PBEsol predicts that CrMoN2 (Cm, no. 8) has a DOS near E_F (about ±0.2 eV) of 0.531 states/eV per atom and a mean magnitude of the group velocity on the Fermi surface of 3.961 10⁵ m/s.
r²SCAN gives TaNbN2 (P-6m2) (+3% biaxial strain in the (0001) plane) a DOS near E_F (about ±0.2 eV) of 0.195 states/eV per atom and a mean magnitude of the group velocity on the Fermi surface of 5.008 10⁵ m/s.
r²SCAN gives HfRuSi (F-43m, no. 216) (fixed HfCoSi cell) a DOS near E_F (about ±0.2 eV) of 1.094 states/eV per atom and a mean magnitude of the group velocity on the Fermi surface of 3.515 10⁵ m/s.
r²SCAN gives CoNiSi (F-43m, no. 216) (fixed PtNiSi cell) a DOS near E_F (about ±0.2 eV) of 1.093 states/eV per atom, a mean magnitude of the group velocity on the Fermi surface of 3.003 10⁵ m/s, a spin polarization around the Fermi energy of -61.12 % and a highest spin moment of any atom of 1.911 Bohr magnetons.
r²SCAN+rVV10 predicts that SnWS2Se2 (P2/m, no. 10) (P = 4 GPa) has a DOS near E_F (about ±0.2 eV) of 0.367 states/eV per atom.
PBE predicts that ZrVC2 (R-3m, no. 166) (fixed TiVC2 cell) has a DOS near E_F (about ±0.2 eV) of 0.376 states/eV per atom and a mean magnitude of the group velocity on the Fermi surface of 4.513 10⁵ m/s.
LDA (VWN) predicts that Au2Ge2Te5 (P-3m1, no. 164) (remark: doubtful) has a DOS near E_F (about ±0.2 eV) of 0.418 states/eV per atom.
PW91 gives ScGaAs2 (R-3m) a DOS near E_F (about ±0.2 eV) of 0.435 states/eV per atom and a mean magnitude of the group velocity on the Fermi surface of 4.904 10⁵ m/s.
PBEsol predicts that PbSi3C3Sn (P3m1, no. 156) has a DOS near E_F (about ±0.2 eV) of 0.226 states/eV per atom.
WC gives MnFePd6 (P4/mmm, no. 123) (fixed MnFeNi6 cell) a DOS near E_F (about ±0.2 eV) of 0.764 states/eV per atom, a spin polarization around the Fermi energy of -1.39 % and a highest spin moment of any atom of 3.177 Bohr magnetons.
PBE predicts that ZrTi3Si2Ge2 (Pm, no. 6) (biaxial ε_∥ = -1.6%, (010) plane) has a DOS near E_F (about ±0.2 eV) of 0.433 states/eV per atom, a strain energy of 6.907 meV/atom and a ⟨σ_∥⟩ (tension positive) of -4.253 GPa.
PBEsol gives Y2PdInSi4 (P4/mmm, no. 123) a DOS near E_F (about ±0.2 eV) of 0.460 states/eV per atom.
PBEsol predicts that Ti2PdAg (Pmm2) has a DOS near E_F (about ±0.2 eV) of 1.185 states/eV per atom, a mean magnitude of the group velocity on the Fermi surface of 2.517 10⁵ m/s, a spin polarization around the Fermi energy of 4.44 % and a highest spin moment of any atom of 0.077 Bohr magnetons.
AM05 predicts that Li2AgAl (F-43m, no. 216) has a DOS near E_F (about ±0.2 eV) of 0.326 states/eV per atom and a mean magnitude of the group velocity on the Fermi surface of 9.921 10⁵ m/s.
PBEsol predicts that ordered Sn0.1Ge0.9 (Imm2, no. 44) (uniaxial strain ε = -0.8% along [001]) has a DOS near E_F (about ±0.2 eV) of 0.030 states/eV per atom, a strain energy of 0.431 meV/atom and a uniaxial normal stress (compression negative) of -0.641 GPa.
revPBE gives B2 CuTi a DOS near E_F (about ±0.2 eV) of 0.741 states/eV per atom, a mean magnitude of the group velocity on the Fermi surface of 3.119 10⁵ m/s, a spin polarization around the Fermi energy of -4.00 % and a highest spin moment of any atom of 0.521 Bohr magnetons.